Computed values

Formula, Symmetry, Case, Method, Remark, Result
boron in place of an molybdenum atom in amorphous Mo2C, -, avg. over sites, r2SCAN meta-GGA, not checked against measurements; a learned potential made the glass; some hops differ from the host atom's; only 2 sites gave a value; sites were chosen for an easy hop of the host's atom, binding energy to a neighbouring Mo vacancy (positive if they attract) 0.18 eV; activation energy of the vacancy hop relative to Mo's own (barrier difference less binding) 0.12 eV
In-Zn-O in the amorphous phase (In:Zn at. ratio 1:3), -, "In atom (with a share of the trapped electrons; neighbours O at 2.15, 2.15, 2.23 and 2.34 Å; nearest metal Zn at 2.70 Å; 2.08 Å from the defect) at an O vacancy (charge 0; the missing O was bonded to 2 In and 1 Zn; nearest metals Zn at 1.2 Å, In at 1.9 Å, In at 2.1 Å, Zn at 3.2 Å and Zn at 3.4 Å)", LAK on r²SCAN geometries, "such values missed their lab check, which had only other elements; a learned potential made the glass", quadrupole coupling C_Q of ¹¹⁵In -228 MHz; field-gradient asymmetry η 0.26
gas-phase ligand exchange Cu(iPr-amd) + SiH2Cl2 → CuH + SiHCl2N(C(CH3)(NCH(CH3)2))(CH(CH3)2), -, "iPr-amd: N,N'-diisopropylacetamidinate", ωB97M-V//ωB97X-D3(BJ), not checked against measurements, "activation enthalpy at 298 K (from separated reactants, singlet path) -5.8 kJ/mol"
2×1 Si(001) surface (clean except at the reaction site), -, "band of the bend of SiH bonded to Ge and two Si (mixed with the motion of the slab's own bonds; the lower in wavenumber of 2 such; one mode per cell) at the reacting site after the step SiH2* → SiH* + H* (bridging neighbouring atoms of two dimers in one row (Si and Ge)), A_cell = 2.4 nm²", r²SCAN+rVV10, not checked against measurements; the product may have lower forms, "infrared intensity (per cell, field normal to the surface) 0.0 km/mol"
rutile TiO2, P42/mnm, "Tc on Ti's site, charge +1, spin 1, about C2 symmetry, nucleus: Tc with 6 O at 1.85 to 2.04 Å, part of the defect and with the most spin", PBEsol on HSE06 geometries, -, net spin on the atom (in its Voronoi cell) 1.342 electrons
"iPrOH adsorbed on fluorinated wurtzite ZnO(10-10), with 11.9 F per nm²", -, "undissociated, 0.75 molecules/nm²", ωB97M-V//r²SCAN+rVV10, "not checked against measurements; the surface is metastable, as it has a lower form; a bond of the surface opens", adsorption energy (negative if bound) -1.22 eV
intermediate of the gas-phase ligand exchange Rh(C2H4)2(acac) + AlCl3 → Rh(C2H4)2Cl + Al(acac)Cl2, -, "singlet, with both the old and the new bonds; acac: acetylacetonate", ωB97X-D3(BJ), -, entropy at 298 K and 1 bar relative to the separated reactants -174.1 J/(mol K); total Hirshfeld charge on the first reactant's atoms 0.35 e
"O3≡Si• dangling bond near the SiO2/Si0.75Ge0.25(001) interface, with the Si0.75Ge0.25 pseudomorphically strained to Si", -, "3.6 Å into the amorphous SiO2 from interface 2, total charge 0, reaction: Si-H + H2S → Si-SH + H2", HISS + transition-state theory with a kT/h prefactor, one path at one site in one model; the products have a lower arrangement; not checked against measurements, log10 of the zero-point-corrected reverse rate per second (at 125 °C) -14.1; log10 of the zero-point-corrected reverse rate per second (at 400 °C) -2.9
"NH2/H-terminated GaN(10-10) (one NH2 per surface Ga, one H per surface N)", -, "reaction N-Ga(NMe2)2* + NH3 → N-Ga(NH2)(NMe2)* + HNMe2 (co-reactant's ligand exchange; following N-H* + Ga(NMe2)3 → N-Ga(NMe2)2* + HNMe2; the grafted Ga is bonded to one NH and one NH2 of the surface), lateral cell size 0.99 nm²", transition-state theory on rev-vdW-DF2//r²SCAN+rVV10, r2SCAN+rVV10 missed its lab check on barriers; a higher saddle may lie on the way; the products lie above the transition state, "log10 of the rate of crossing the barrier in s⁻¹ (from the gas at 1 Torr, per free site, 100 °C) 0.8; log10 of the rate of crossing the barrier in s⁻¹ (from the gas at 1 Torr, per free site, 200 °C) 1.1; log10 of the rate of crossing the barrier in s⁻¹ (from the gas at 1 Torr, per free site, 300 °C) 1.3; log10 of the rate of crossing the barrier in s⁻¹ (from the gas at 1 Torr, per free site, 400 °C) 1.4; log10 of the rate constant of crossing the barrier in s⁻¹ (from the adsorbed state, 100 °C) 3.5; log10 of the rate constant of crossing the barrier in s⁻¹ (from the adsorbed state, 200 °C) 5.3"
additional S atom in a-Ru50Ta50, -, "in one cell, at the most stable site, with nearby atoms Ta 2.38, Ru 2.39, Ta 2.40, Ta 2.54, Ta 2.57, Ru 2.58, Ta 2.74, Ta 2.85 Å away", r2SCAN meta-GGA, a learned potential made the glass, Bader charge of S -1.29 e; rough partial volume of S 13.2 Å³; largest displacement of a host atom (one of Ta) 1.24 Å
gas-phase abstraction Rh(EtCp)(cod) + H → Rh(cyclo[C(CH2CH2)CHCHCHCH])(cod) + H2, -, "cod: 1,5-cyclooctadiene", ωB97X-D3(BJ), -, C-H distance (reacting bond in the first reactant) 1.10 Å; C-H Mayer bond order (reacting bond in the first reactant) 0.97; Hirshfeld charge on the Rh in the first reactant 0.35 e; Hirshfeld charge on the C at the reaction site in the first reactant -0.12 e
diamond (Fd-3m) with N_C defects at a concentration of 5.5×10²¹ cm⁻³ (site fraction 3.12%), -, "periodic dopant array, charge state q = 0, cell fixed to the undoped r2SCAN lattice, local symmetry 3m, no SOC", LAK on r²SCAN geometries, not checked against measurements, magnetic moment per dopant 1 μB; magnetic moment on N 0.18 μB; magnetic moment on N's neighbors 0.42 μB
bare Cu(110), -, "band of the Mo-Cl stretch of Cl bonded to Cu and Mo (one mode per cell) at the reacting site after the step MoO2Cl2 → MoO2Cl* + Cl*, 1.1 nm² cell", rev-vdW-DF2, the product may have lower forms, mean length of the stretching bonds 2.355 Å
"atomic fluorine on η2-CuAl(001) with Al/Cu termination, b < c < a axis convention", -, lateral cell area: 1.23 nm², RPBE//rev-vdW-DF2, "not checked against measurements; the surface itself rearranges; at best metastable in rev-vdW-DF2; may be far too high, as forms that rebuild the surface were set aside", "mean formation energy per adsorbate (10.6 per nm², against F2(g)) -4.00 eV; mean formation energy per adsorbate (13.0 per nm², against F2(g)) -3.88 eV"
RhSi, Pnma, "vacancy-mediated Pd diffusion, Rh sublattice, paired with V_Rh, lattice parameters b < a < c", RPBE on r²SCAN geometries, not checked against measurements, solute-vacancy binding energy (positive if they attract) 0.15 eV
amorphous Ga-Zn oxide (Ga:Zn = 1:2), -, "O atom (neighbours Ga at 1.83 Å (which has 4 O), Zn at 1.91 Å (4 O), Zn at 1.95 Å (4 O); 3.77 Å from the defect) at an O vacancy holding one H (charge -1; as H on metal; the missing O was bonded to 4 Zn; nearest metals Zn at 1.8 Å, Zn at 1.8 Å, Zn at 2.0 Å, Zn at 2.2 Å and Ga at 3.1 Å)", LAK on r²SCAN geometries, "such values missed their lab check; a learned potential made the glass; it may ionize in a larger cell; metals trap two of the electrons, and in HSE06 such forms are almost never as stable as charge +1", quadrupole coupling C_Q of ¹⁷O 3.90 MHz; field-gradient asymmetry η 0.86
orthorhombic PbZrO3, -, Cr_Zr, HSE06 hybrid DFT, a charge may not be stable; this method missed its lab check on levels, zero phonon line (electron capture at charge 0) 3.08 eV; relaxation energy (electron capture at charge 0) 1.47 eV; mean phonon energy (electron capture at charge 0) 72 meV; classical barrier to nonradiative capture (electron capture at charge 0) 0.44 eV; emission peak if radiative (electron capture at charge 0) 1.60 eV; emission width at 300 K (electron capture at charge 0) 0.81 eV
"β-Si3N4(0001) (6.0 NH2/nm², 6.0 NH/nm²)", -, "surface N atom (bonded to 2 H and Si, and to Ni of the adsorbate; 0.1 Å below the adsorbate-free surface's top heavy atom; one of 2 alike) beside the adsorbed product of the step N-H* + NiCp2 → N-Ni(C5H5)* + CpH, surface coverage 0.67 nm⁻²", r²SCAN ΔSCF on r²SCAN+rVV10 geometries, "its lab check passed, but had no case like this; the product may have lower forms", "core-level N 1s binding energy (from the vacuum level of the adsorbate-free surface, calibrated to one measured line) 402.61 eV; core-level N 1s binding-energy shift (relative to the substrate's own line) 2.19 eV; initial-state part of the N 1s shift (relative to the substrate's own line) 1.71 eV; final-state (screening) part of the N 1s shift (relative to the substrate's own line) 0.48 eV"
diamond-cubic Ge, -, "C_Ge-V_Ge complex, at the measured lattice, charge -2, spin 1, about Cs symmetry, nucleus: Ge with 4 Ge at 2.44 to 2.48 Å, 3.55 Å from the atom with the most spin", PBEsol on HSE06 geometries, -, net spin on the atom (in its Voronoi cell) 0.031 electrons
monoclinic HfO2, P2_1/c, "Ba_Hf-W_Hf complex, charge -1, spin 1/2, about C1 symmetry, nucleus: O with 1 W at 1.92 Å and 2 Hf at 2.09 to 2.19 Å, 1.92 Å from the atom with the most spin", r²SCAN on HSE06 geometries, -, quadrupole coupling eQVzz/h of ¹⁷O -1.94 MHz; net spin on the atom (in its Voronoi cell) 0.065 electrons
ZnInGaO4, R3m, "Rh_In, modeled as ordered, uncharged defects at 1E20/cm³", PBEsol (partly with r²SCAN force constants) + T-matrix and Boltzmann transport, "the same calculation in r2SCAN missed its lab check; the real, disordered material conducts heat much less well", mean phonon-defect scattering rate from the mass change alone (0.5 THz) 0.00019 ns⁻¹; mean phonon-defect scattering rate from the mass change alone (1 THz) 0.0030 ns⁻¹; mean phonon-defect scattering rate from the mass change alone (1.5 THz) 0.017 ns⁻¹; mean phonon-defect scattering rate from the mass change alone (2 THz) 0.053 ns⁻¹; mean phonon-defect scattering rate from the mass change alone (3 THz) 4.6 ns⁻¹; mean phonon-defect scattering rate from the mass change alone (4 THz) 1.4 ns⁻¹
amorphous oxide with a metal composition of In:Ga:Zn = 1:1:4, -, "O atom (bonded to 1 In and 3 Zn; 3.91 Å from the defect) at an O vacancy (charge +2; the missing O was bonded to 1 Ga and 3 Zn; nearest metals Ga at 1.8 Å, Zn at 2.0 Å, Zn at 2.3 Å, Zn at 2.5 Å and Ga at 2.9 Å)", r2SCAN meta-GGA, such values missed their lab check; a learned potential made the glass, quadrupole coupling C_Q of ¹⁷O 2.35 MHz; field-gradient asymmetry η 0.50
Mo, Im-3m, "interstitial-substitutional B-F pair, with F replacing Mo and displaced from the ideal lattice site,, 108-atom host supercell", RPBE on rescaled r²SCAN geometries, "not checked against measurements; may include binding to the vacancy beside F; the interaction reaches far, so further shells and periodic images may matter", "binding energy (of the most stable configuration found, positive if they attract) 1.709 eV"
borosilicate glass (BSG) with 4 B atoms per 15 Si atoms (Si30B8O72 cell), -, "one HF molecule, energetically preferred site in one glass model, centered 2.7 Å from the nearest atom of the unperturbed network, closest approach H–O at 1.73 Å, guest at rest", r²SCAN+rVV10, the glass is a bond-switching model, harmonic wavenumber of the guest with the glass held still (highest mode) 3600 cm-1; harmonic wavenumber of the guest with the glass held still (2nd highest mode) 720 cm-1; harmonic wavenumber of the guest with the glass held still (3rd highest mode) 600 cm-1; harmonic wavenumber of the guest with the glass held still (4th highest mode) 180 cm-1; harmonic wavenumber of the guest with the glass held still (5th highest mode) 100 cm-1; harmonic wavenumber of the guest with the glass held still (6th highest mode) 70 cm-1
isomerization of the cyclic adsorbate cyclo[CCCHCCH(O)CH]* to ring-opened CHCCCHCCHO* on Ir(100), -, -, optB88-vdW//rev-vdW-DF2, not checked against measurements, reaction energy (each species adsorbed separately) -1.74 eV
a shorted capacitor of tetragonal (P4mm) BaTiO3 (001) between Pt(001) electrodes, -, "17 cation planes thick, ending in BaO, fcc Pt strained to fit the film, abrupt single-domain model, with Pb in place of all the outermost cations at its top interface, polarized toward the top interface", r²SCAN+rVV10, not checked against measurements, out-of-plane electric field in the film (negative if it opposes the polarization) -0.2 MV/cm
reaction Al(iPr-amd)(C2H5)2* → Al(iPr-amd)(C2H5)* + C2H5* on Al-terminated NiAl(100), -, "iPr-amd: N,N'-diisopropylacetamidinate", optB88-vdW//rev-vdW-DF2, the same calculation in rev-vdW-DF2 missed its lab check, energy of the transition state relative to the gas-phase reactant -1.97 eV
the aqueous cleavage of the Si-Ge bond of Si(OH)3-GeH3 (a cluster model of SiGe) by water (helped by H3PO4), -, "3 further explicit waters, etchant at 1 mol/L, associative path", ωB97M-V/SMD//B3LYP-D4, this method missed its lab check; ωB97M-V's barriers for Ge and SiGe are far above those from measured etch rates, "Gibbs energy barrier at 25 °C (largest rise from the reactants or any minimum reached first) 89.7 kJ/mol; log10 of the Eyring rate per bond in s⁻¹ (25 °C, 1 mol/L of etchant) -2.9; log10 of the second-order Eyring rate constant per bond in L mol⁻¹ s⁻¹ (25 °C, dilute limit) -2.9"
N diffusing outward at the Si-terminated (112) surface of MoSi2 (tetragonal), -, "adsorbed nitrogen at 4.8 atoms per nm² (4 per cell), only the most loosely bound atom below the surface, moving from its most favorable site between 2.15 and 4.3 Å deep to the most favorable one at most 2.15 Å deep", r²SCAN+rVV10 on rescaled rev-vdW-DF2 geometries, "not checked against measurements; not the effective barrier, as the route passes a lower minimum that would trap the atom", energy of the saddle point relative to the starting site (without zero-point energy) 0.54 eV
tetragonal P42/nmc phase of Hf0.5Zr0.5O2 with selenium on 3.12% of the anion sites, -, "zero pressure, one Hf16Zr16O62Se2 SQS", DFT-LDA, "not checked against measurements; the tetragonal cell is distorted, and is tetragonal only on average", calculated band gap (counting any defect levels) 2.4 eV
amorphous Al2O3 (7.2 F nm⁻²), -, "ligand transfer F* + Ga(CH3)3 → CH3* + GaF(CH3)2, which hands CH3 to a top Al atom (originally bonded to 2 O and 2 F), A = 1.11 nm² per surface cell", transition-state theory on ωB97M-V//r²SCAN+rVV10, "r2SCAN+rVV10 missed its lab check on barriers; a higher saddle may lie on the way; one patch of a glass that a learned potential made; the products lie above the transition state; the saddle may be that of another motion; the surface is metastable, as it has a lower form; this method's largest rise lies between other states", "log10 of the rate constant of crossing the barrier in s⁻¹ (from the adsorbed state, 150 °C) 11.3; log10 of the rate constant of crossing the barrier in s⁻¹ (from the adsorbed state, 250 °C) 11.6; log10 of the rate constant of crossing the barrier in s⁻¹ (from the adsorbed state, 350 °C) 11.8"
gaseous W(CO)2(NH3), -, name: amminedicarbonyltungsten, binary-encounter-Bethe (BEB) theory on G0W0 levels//ωB97X-D3(BJ), not checked against measurements, total electron-impact ionization cross section at 50 eV 17.5 Å²; total electron-impact ionization cross section at 70 eV 18.2 Å²; total electron-impact ionization cross section at 100 eV 17.7 Å²; total electron-impact ionization cross section at 200 eV 14.1 Å²; total electron-impact ionization cross section at 500 eV 8.34 Å²; total electron-impact ionization cross section at 1000 eV 5.08 Å²